Simulation summary

* Pb2SSe (R-3m), +1.5% biaxial strain in the (0001) plane, other dimensions held: DFT (PBE) energy difference ΔE with respect to the unstrained lattice 4.215 meV/atom, ⟨σ<sub>∥</sub>⟩ (tension positive) 1.573 GPa